Calculations on a neutral vacancy on the Te sublattice (V_{Te}) (site 3 of 4) in W₂TiMoTe₈ (tungsten titanium molybdenum telluride) (P1, No. 1) (24-atom simulation cell) with r2SCAN+rVV10 yield a near-Fermi-level density of states (DOS, window half-width ≈ 0.4 eV) of 0.483 states/eV per atom.
Calculations on a Si-on-As substitution (Si_{As}) (site 3 of 3) in Ca₂TiNi₃As₄ (calcium titanium nickel arsenide) (C222, No. 21) (on 1 of 12 sublattice sites) with hybrid DFT (HSE06) (remark: doubtful: the average over energy may be far from the value at the Fermi level itself, and can even change the other way) yield a near-Fermi-level density of states (DOS, window half-width ≈ 0.4 eV) of 0.296 states/eV per atom.